First-principles data

wurtzite BeO by r²SCAN → position of the strongest Raman peak 695 cm^-1, integrated intensity of the strongest Raman line as a percentage of the total 42, scattering efficiency of the strongest Raman-active phonon 5.6 ×10⁻⁹ per cm per sr, combined scattering efficiency of all Raman-active modes 13 ×10⁻⁹ per cm per sr, isotropic average of the electronic dielectric tensor 2.95 [measured: electronic permittivity = 3 (wurtzite)]
α-MnAs in P63/mmc by r²SCAN → position of the strongest Raman peak 156 cm^-1
ScGeTaO6 in No. 102 by r²SCAN → position of the strongest Raman peak 638 cm^-1, integrated intensity of the strongest Raman line as a percentage of the total 18, scattering efficiency of the strongest Raman-active phonon 98 ×10⁻⁹ per cm per sr, combined scattering efficiency of all Raman-active modes 550 ×10⁻⁹ per cm per sr, isotropic average of the electronic dielectric tensor 4.60
MgB9N in R-3m by r²SCAN → position of the strongest Raman peak 1210 cm^-1, integrated intensity of the strongest Raman line as a percentage of the total 48, scattering efficiency of the strongest Raman-active phonon 2400 ×10⁻⁹ per cm per sr, combined scattering efficiency of all Raman-active modes 5100 ×10⁻⁹ per cm per sr, isotropic average of the electronic dielectric tensor 6.92
6H hexagonal perovskite Ba3SrTa2O9 by r²SCAN → position of the strongest Raman peak 79 cm^-1, integrated intensity of the strongest Raman line as a percentage of the total 21, scattering efficiency of the strongest Raman-active phonon 86 ×10⁻⁹ per cm per sr, combined scattering efficiency of all Raman-active modes 410 ×10⁻⁹ per cm per sr, isotropic average of the electronic dielectric tensor 3.71
MgGaAlO4 in No. 91 by r²SCAN → position of the strongest Raman peak 762 cm^-1, integrated intensity of the strongest Raman line as a percentage of the total 50, scattering efficiency of the strongest Raman-active phonon 36 ×10⁻⁹ per cm per sr, combined scattering efficiency of all Raman-active modes 71 ×10⁻⁹ per cm per sr, isotropic average of the electronic dielectric tensor 3.24
Ca4Sb2S in No. 122 by r²SCAN+rVV10 and r²SCAN → position of the strongest Raman peak 210 cm^-1, integrated intensity of the strongest Raman line as a percentage of the total 35, scattering efficiency of the strongest Raman-active phonon 2100 ×10⁻⁹ per cm per sr, combined scattering efficiency of all Raman-active modes 6000 ×10⁻⁹ per cm per sr, isotropic average of the electronic dielectric tensor 8.08
HgZn2Se3 in No. 9 by r²SCAN+rVV10 and r²SCAN → position of the strongest Raman peak 50 cm^-1, integrated intensity of the strongest Raman line as a percentage of the total 33, scattering efficiency of the strongest Raman-active phonon 860 ×10⁻⁹ per cm per sr, combined scattering efficiency of all Raman-active modes 2600 ×10⁻⁹ per cm per sr, isotropic average of the electronic dielectric tensor 7.80
Zn3Al2SeS5 in No. 146 by r²SCAN → position of the strongest Raman peak 165 cm^-1, integrated intensity of the strongest Raman line as a percentage of the total 24, scattering efficiency of the strongest Raman-active phonon 170 ×10⁻⁹ per cm per sr, combined scattering efficiency of all Raman-active modes 730 ×10⁻⁹ per cm per sr, isotropic average of the electronic dielectric tensor 5.07
Cu3NbSe2S2 in No. 35 by r²SCAN → position of the strongest Raman peak 290 cm^-1, integrated intensity of the strongest Raman line as a percentage of the total 30, scattering efficiency of the strongest Raman-active phonon 1500 ×10⁻⁹ per cm per sr, combined scattering efficiency of all Raman-active modes 5000 ×10⁻⁹ per cm per sr, isotropic average of the electronic dielectric tensor 6.56
NaY(CO3)F2 in Pnma by r²SCAN → position of the strongest Raman peak 1121 cm^-1, integrated intensity of the strongest Raman line as a percentage of the total 17, scattering efficiency of the strongest Raman-active phonon 17 ×10⁻⁹ per cm per sr, combined scattering efficiency of all Raman-active modes 99 ×10⁻⁹ per cm per sr, isotropic average of the electronic dielectric tensor 2.45
Heusler Fe2VSi by r²SCAN → position of the strongest Raman peak 284 cm^-1